First-principles data

At the r2SCAN meta-GGA level, monoclinic ordered Sn0.25Ge0.75O2 (C2/m, no. 12) shows a unit-cell edge length a of 8.956 Å, a cell parameter along the b axis of 5.940 Å, a cell length c of 4.514 Å, a ρ of 6.425 g/cc, an average nearest-neighbor distance of 1.903 Å and a lattice parameter β (conventional cell) of 90.81 °. According to rVV10, triclinic CH7Ga3O (P-1, no. 2) ((010)-plane biaxial strain: -3.6%) has a unit-cell edge length a of 6.234 Å, a cell parameter along the b axis of 7.310 Å, a cell length c of 8.276 Å, a ρ of 2.346 g/cc, an average nearest-neighbor distance of 1.504 Å and a min. Ga–1NN distance of 1.550 Å.